Within r2SCAN, an In atom (bonded to 6 O; 1.90 Å from the defect) at an O vacancy (charge +2; the missing O was bonded to 3 In; nearest metals In at 1.9 Å, In at 2.3 Å, In at 2.3 Å, Ga at 3.0 Å and Ga at 3.5 Å) in a-InGaZnO4 (cooling rate 3 K/ps) (remark: such values missed their lab check, which had only other elements; a learned potential made the glass) is found to have a C_Q (e²qQ/h) of ¹¹⁵In of 157 MHz and an asymmetry parameter of the nuclear quadrupole interaction of 0.47.